[r2SCAN ΔSCF on r2SCAN+rVV10 geometries] bare RuAl (110) substrate, C atom (bonded to H and 2 C, and to 2 Ru and Al of the surface; one of 3 alike) of intact adsorbed NiCp2, at a coverage of 1.00/nm² (remark: not checked against measurements; partly dissociated, with a bond stretched by over 18%): ΔBE(C 1s) vs. C bonded to 4 H in gas-phase CH4, after adding the work function Φ of the adsorbate-free surface = -1.34 eV, initial-state contribution to ΔCEBE(C 1s) w.r.t. C bonded to 4 H in an isolated CH4 molecule, with the work function φ of the adsorbate-free slab added = 2.96 eV, core-hole relaxation component of the carbon 1s binding energy shift relative to C bonded to 4 H in an isolated CH4 molecule, vacuum-aligned by adding the work function of the adsorbate-free slab = -4.30 eV
[optB88-vdW//rev-vdW-DF2] SiI3OH adsorbed on Mo/Si-terminated tetragonal MoSi2(110) (remark: the same calculation in rev-vdW-DF2 missed its lab check on binding energies): G_ads (harmonic), 10 Pa, 200 °C = -1.61 eV, G_ads (harmonic), 10 Pa, 300 °C = -1.32 eV, G_ads (harmonic), 10 Pa, 400 °C = -1.04 eV
[r²SCAN] Si-terminated fluorite CoSi2(111) / 4 atomic planes of hcp Ru(0001) / Si-terminated fluorite CoSi2(111) junction, layers given from bottom to top, coincidence supercell of 7:13:7 surface cells, strain ≤ 1.3%, close-packed directions rotated by 5° then 5° from one crystal to the next, both leads in the same orientation (remark: an idealized interface): interlayer spacing (between the lower CoSi2 and the Ru) = 1.89 Å, shortest Si–Ru distance across the interface between the lower CoSi2 and the Ru layer = 2.28 Å, shortest Co–Ru distance across the interface between the lower CoSi2 and the Ru layer = 2.68 Å
[ωB97M-V//ωB97X-D3(BJ)] reactant complex of the gas-phase abstraction Ir(EtCp)(cod) + CH3 → Ir(cyclo[CH2CH2CHCHCH2CHCHCH])(EtCp) + CH4, doublet; cod: 1,5-cyclooctadiene (remark: not checked against measurements): H(298 K) − ΣH(free reactants, 298 K) = -6.9 kJ mol⁻¹
[PBEsol at r2SCAN's lattice] 4H-silicon carbide (space group P63mc, No. 186), nitrogen at an interstitial site neighboring phosphorus replacing silicon, 4H polytype, charge 0, Cs symmetry, local vibrational mode: the 3rd highest of 3, mostly of atoms other than the defect's N and P, in a phonon gap (remark: its lab check passed, but had no case like this): wave number within the harmonic approximation = 664 cm⁻¹
[ωB97M-V/SMD//B3LYP-D4] fifth transition state in the aqueous cleavage of the Si-N bond of Si(NH2)2(OH)-NHSiH3 (a cluster model of silicon nitride) by H2F3⁻, 3 further explicit waters, etchant at 1 mol/L, associative path; at this point: H transfer: Wiberg index of the scissile Si–N bond to the leaving group = 0.43, q_IAO(central Si) = 1.84 e, IAO charge on the leaving N = -0.94 e
[scalar-relativistic r2SCAN] free pair of neutral silver and iridium atoms, lowest electronic state found, head-on collision, vs. center-of-mass energy (remark: not checked against measurements): r_min(E = 300 eV) = 0.975 Å, r_min(E = 1000 eV) = 0.740 Å, r_min(E = 3000 eV) = 0.545 Å
[rev-vdW-DF2//r2SCAN+rVV10] amorphous SiO2 with 4.1 OH per nm², reaction [C4H12NSi]* + Ru(C6H6)(chd) → [C4H12NSi]Ru(C6H6)* + chd (Ru(C6H6)(chd) = (benzene)(1,3-cyclohexadiene)ruthenium) at a full inhibitor layer of bis(dimethylamino)dimethylsilane (bound by SiMe2(NMe2)2 + H* → SiC4H12N* + C2H7N; 2.1 per nm²), 1.45 nm² cell (remark: not checked against measurements; from a constrained structure, not a true saddle; one patch of a glass that a learned potential made; the slab has a lower form; the true top may be higher): apparent activation energy relative to the separated reactants = 2.58 eV, activation barrier from the adsorbed state = 3.27 eV
[r2SCAN + Boltzmann transport with a constant mean free path] monoclinic AgMo6Te6 (space group C2/m, No. 12), r2SCAN-optimized geometry with lattice parameters b < c < a (remark: this method missed its lab check; without dispersion, so weakly bound layers or chains may lie too far apart; the mean Hall coefficient's sign depends on the scattering that is assumed; so anisotropic that a polycrystal's value can lie far from the mean): direction-averaged ordinary low-field Hall coefficient R_H at 295 K (negative for electrons) = 7.89 ×10⁻¹⁰ m³/C
[ωB97X-D3(BJ)] gaseous Sn(N(CH3)2)4: electric dipole magnitude = 0.01 D
[RPBE//rev-vdW-DF2] surface reaction AlFI_ads → AlF_ads + I_ads on NiAl(110), Al/Ni termination: transition-state energy relative to the adsorbed reactant = 0.22 eV
[PBEsol ΔSCF on r2SCAN+rVV10 geometries] 0.25 ML O(hcp)/Ru(0001)-(2×2), surface Ru atom (bonded to H and 9 Ru, and to B of the adsorbate; 1.2 Å below the adsorbate-free surface's top heavy atom) beside intact adsorbed B2H6, at a coverage of 0.99/nm² (remark: its lab check passed, but had no case like this; at best metastable, as a reacted form is lower): Ru 3d5/2 binding energy (referenced to the Fermi level, calibrated to one measured line) = 279.67 eV, Ru 3d5/2 binding energy shift relative to the substrate peak = -0.32 eV
[vdW-DF2] acetone adsorbed on Mo(110), with half a layer of O in threefold hollows (2×1), coverage 0.89 per nm², intact: shortest bond length between an O atom of the adsorbate and an Mo atom of the surface = 2.27 Å
[transition-state theory on ωB97M(2)//PBE0-D3(BJ)] gas-phase reaction Zn(OtBu)2 + HF → ZnF(OtBu) + tBuOH (remark: not checked against measurements; the saddle lies below the separated products; the reactants first form a complex; the barrier from the reactants' complex may be much higher): log10 of the reaction frequency per molecule (s⁻¹) in 100 Pa of co-reactant at 300 °C = 6.6, log10 of the reaction frequency per molecule (s⁻¹) in 100 Pa of co-reactant at 400 °C = 6.0
[PBEsol (partly with r2SCAN force constants) + T-matrix and Boltzmann transport] MgO (space group Fm-3m), interstitial C, neutral, 2 unpaired electrons (remark: the same calculation in r2SCAN missed its lab check; leaves out scattering by the defect's spin or reorientation): lattice thermal conductivity at 300 K for a defect concentration of 1 × 10¹⁷ cm⁻³ = 54.2 W/m-K, phononic thermal conductivity at 300 K with 1 × 10¹⁸ defects per cubic centimeter = 54.0 W/m-K, k_L (300 K, defect conc. 1e19 cm⁻³) = 51.7 W/m-K, 300 K lattice thermal conductivity at a defect density of 1E20 cm-3 = 38.8 W/m-K, lattice thermal conductivity κ_L (300 K, 1e21 defects/cm³) = 17.5 W/m-K
[r2SCAN-D4//ωB97X-D3(BJ)] the gas-phase dissociative ionization e⁻ + Ru(allyl)Cl(CO) → Ru(allyl)(CO)⁺ + Cl + 2 e⁻ (remark: not checked against measurements): 0 K thermochemical threshold energy = 11.18 eV
[GGA-PBEsol] Σ99 (771)[1-10] symmetric tilt grain boundary in diamond-cubic C (remark: from thin grains and few k-points, so it can be tenths of an eV off; a lower structure may exist): computed band gap = 3.32 eV
[rev-vdW-DF2] the reaction Ni(EtCp)* + H* → Ni* + EtCpH* on Si-terminated NiSi2(111), EtCpH: 1-ethylcyclopentadiene (remark: this method missed its lab check; the path may rise further; only an estimate, as no saddle converged): activation barrier from reactants adsorbed at infinite separation = 1.37 eV
[PBEsol Born charges] Ge(100)-(2×1), with one OH and one H on each dimer, and every OH on the same side of the row, cell's unreacted Ge-H bonds (4, held in place) around the step O-H* + Hf(NEtMe)4 → O-Hf(NEtMe)3* + HNEtMe, 1.3 nm² cell (remark: not checked against measurements; rough, from few k-points): total IR intensity of their stretching modes before the reaction step (electric field normal to the surface) = 77 km/mol
[LDA] Ti-substituted SrTiO3 perovskite (1 Ti replacing Sr, 1 Sr vacancy, 8-f.u. cell), stress-free Pm cell, most stable ordering found, pseudocubic frame with a ≤ b ≤ c, single-domain state at 0 K, strain held fixed (remark: the same calculation in r2SCAN+rVV10 missed its lab check; functionals give different space groups; the cell is polar, so this may be a frozen ferroelectric's response; omits the quantum motion that keeps real SrTiO3 non-polar): mean static dielectric constant ε_0 = 80.8, ε_a(0) = 156, static dielectric constant along b = 57.2, c-axis static dielectric constant = 29.2
[optB88-vdW//r2SCAN+rVV10] clean (110) facet of W, reaction MoCl5 → MoCl4* + Cl* at a full inhibitor layer of 2,2,6,6-tetramethyl-3,5-heptanedione (enol) (bound by Hthd → C11H19O2* + ½ H2; 1.3 per nm²), supercell area of 1.48 nm² (remark: not checked against measurements; from a constrained structure, not a true saddle): apparent activation energy relative to the separated reactants = -3.46 eV, shift of the transition-state energy by the inhibitor, inhibited less uninhibited surface, each at its best site = 2.54 eV
[ωB97M-V/SMD//B3LYP-D4] H3PO4-assisted aqueous reaction Si(NHSiH3)(OSiH3)(OH)-NHSiH3 + H2O (Si–N cleavage, Si oxynitride cluster model), 3 added explicit waters, c(etchant) = 1 mol/L, along the associative path (remark: this method missed its lab check; ωB97M-V's Si-N barriers are far below those from measured etch rates): gas-phase ΔE_el part of the activation Gibbs energy at 25 °C = -77.3 kJ mol⁻¹, solvation contribution to the Gibbs free energy of activation (implicit solvent, 25 °C) = 47.9 kJ mol⁻¹, zero-point energy contribution to the Gibbs free energy of activation at 25 °C = 17.8 kJ mol⁻¹, thermal contribution to the activation enthalpy (excluding zero-point energy) at 25 °C = -3.8 kJ mol⁻¹, −TΔS‡ at 25 °C = 66.5 kJ mol⁻¹
[ωB97M-V//PBE0-D3(BJ)] the gas-phase reaction [V(OEt)4]2 → 2 V(OEt)4 (remark: not checked against measurements; a ground state's spin is unsure): dissociation enthalpy ΔH at 298 K = 122.5 kJ mol⁻¹, ΔG_r at 298 K and 1 bar = 46 kJ mol⁻¹, ΔG_r at 500 K and 1 bar = -4 kJ mol⁻¹, ΔG_r at 700 K and 1 bar = -52 kJ mol⁻¹
[HSE06 on r2SCAN geometries] amorphous form of Ga2O3, O atom (bonded to 3 Ga; 3.50 Å from the defect) at interstitial H (charge +1; as a hydroxyl; nearest metals Ga at 2.4 Å, Ga at 2.4 Å, Ga at 2.7 Å, Ga at 2.7 Å and Ga at 2.7 Å) (remark: such values missed their lab check; a learned potential made the glass): nuclear quadrupole coupling constant C_Q of ¹⁷O = 6.15 MHz